Simulation summary

We ran DFT (r2SCAN) on Sr$_{2}$Cu(AsO$_{4}$)$_{2}$ in C2/m and found that its isochoric specific heat at 298 K is 0.476 J/(g K).